According to PBE+D3(BJ), SnPtS4 (P3m1) (remark: without LO-TO splitting) has a top zone-centre optical mode of 353 1/cm.